Simulation summary

formula	space group	method	density of states within about 0.2 eV of the Fermi energy [states/eV per atom]	spin polarization near the Fermi level [%]	highest spin magnetic moment among all atomic sites [Bohr magnetons]
Nb₅Fe	#123	HISS	0.733	14.21	2.865